First-principles data

| compound | space group | system | functional | remark | m_e* [m_0] |
|---|---|---|---|---|---|
| rhombohedral TiSiC2 | R3m | uniaxially strained by +1.6% along [0001], zero transverse strain | PBE | - | 0.83 |
| trigonal ordered MoSe0.5S1.5 | P3m1 | - | GFN1-xTB (tight binding) | doubtful: it relaxed to a cell whose proportions differ from the given one's by over 8% | 0.80 |
| tetragonal TiSr2GeO6 | I4/m | at the lattice parameters of Sr2TiPbO6 | PBEsol | doubtful | 0.45 |
| monoclinic BiMnS2Cl | C2/m | +2% (001) biaxial strain | BLYP+U | - | 0.43 |
| monoclinic ordered Ge0.3Si0.7 | Cm | - | RPBE | - | 0.27 |
| rhombohedral ordered Mg0.5Cd0.5SnO3 | R3 | - | LDA | - | 0.21 |
| InGaAl2Sb4 | Pmm2 | - | PBEsol | - | 0.12 |
| SnGe4SiN8 | Pm | -0.8% uniaxial strain along [100] | PBEsol | - | 0.26 |